Calculated properties

When the (100) surface of TaTe4 (space group P4/mcc) (19.8 Å film) is calculated with LDA (remark: doubtful: it includes the strain energy of another functional's geometry), the surface energy γ is 0.27 J/m².
When the (110) O2 S1 Zn3 surface (space group Cmc2_1) (5.1 Å film) is calculated with AM05 (remark: doubtful: it includes the strain energy of another functional's geometry), the surface energy γ is 0.72 J/m².
We ran GGA-PBEsol on the (110) Co1 Ti1 surface (space group Pm-3m) (12.5 Å film) (remark: doubtful) and found that its surface energy γ is 1.98 J/m².
We ran GGA-PBEsol on the (100) surface of In3P2As (space group I4/mmm) (3.9 Å film) and found that its surface energy γ is 0.57 J/m².
When the (110) surface of BeZnO2 (space group I-42d) (4.6 Å film) is calculated with PET-OMAD-S (machine-learned potential), the surface energy γ is 1.29 J/m².
When the (001) ordered Zr0.5Ti0.5O2 surface (space group P2/c) (10.2 Å film) is calculated with LDA (remark: doubtful: it includes the strain energy of another functional's geometry), the surface energy γ is 1.38 J/m².
We ran r²SCAN+D4 on the (100) Ag1 K1 S4 Sb2 surface (space group C2) (17.1 Å film) (remark: doubtful: it includes the strain energy of another functional's geometry) and found that its surface energy γ is 0.15 J/m².
When the (11-20) surface of CoAg (space group P-6m2) (5.4 Å film) is calculated with MACE-MPA-0 (machine-learned potential), the surface energy γ is 0.93 J/m².